First-principles data

HCl on unpassivated IrO2(110), coverage 0.83 per nm², reacted: split into Cl (on Ir) and H (on O), 1 Cl-H bond opened by r2SCAN+rVV10 (remark: the thin slab distorts) → nonlocal dispersion term of the adsorption energy -0.20 eV
MgCp2 adsorbed on fluorinated anatase TiO2(101), with 5.2 terminal F and 5.2 bridging F per nm², coverage 0.86 per nm², intact by r2SCAN+rVV10 (remark: partly dissociated, with a bond stretched by over 18%; the gap nearly closes, so it's sensitive to the cell and method) → nonlocal dispersion term of the adsorption energy -0.47 eV